| compound | symmetry | system | functional | remark | E_surf [J/m^2] |
|---|---|---|---|---|---|
| Ru3Ir2NiAl2(110) surface | No. 123 | d_slab = 5.8 Å | r2SCAN | - | 2.75 |
| YIrGe(010) surface | No. 62 | d_slab = 8.5 Å | LDA | doubtful: it includes the strain energy of another functional's geometry | 1.74 |
| RhNbO4 | P2/c | (001) surface, 12.8 Å film | r2SCAN+D3(BJ) | - | 1.85 |
| CaYTeSe | R3m | (11-20) surface, 6.3 Å film | PBEsol | - | 0.85 |
| L21-TiNi2Al(110) surface | - | d_slab = 4.1 Å | PBEsol | - | 2.06 |
| rhombohedral neodymium oxyfluoride(0001) surface | - | d_slab = 19.5 Å | r2SCAN | doubtful: the run may have ended in a false, metastable or unconverged electronic or spin state | 1.69 |
| Zn6S5Se | P31m | (10-10) surface, 17.2 Å film | LDA | doubtful: it includes the strain energy of another functional's geometry | 0.57 |
| Ca2PtPd(110) surface | No. 225 | d_slab = 4.9 Å | SevenNet-l3i5 (machine-learned potential) | - | 0.41 |